First-principles data

Compound & Case & Functional & Remark & Activation barrier (from the adsorbed state) [eV] & Transition-state energy (relative to the separated reactants) [eV] \\
\hline
amorphous SiO$_2$ surface bearing 4.1 OH groups per nm² & reaction O-H* + acetone → O-(acetone·H)*, 1.45 nm² cell & ωB97M-V//r2SCAN+rVV10 & r2SCAN+rVV10 missed its lab check on barriers; one patch of a glass that a learned potential made; the slab has a lower form & 1.62 & 0.48 \\